HI adsorbed on Si(100)-(2×1), with one Cl on each dimer atom, coverage 0.85 per nm², intact
functional: r2SCAN+rVV10
surface deformation energy: 0.00 eV
adsorbate deformation energy: 0.00 eV
E<sub>int</sub> between the deformed adsorbate and surface: -0.18 eV
E<sub>ads</sub>,nl (nonlocal dispersion part of the adsorption energy): -0.11 eV
ΔZPE of adsorption: 0.02 eV
maximum harmonic frequency of the adsorbate: 2309 cm⁻¹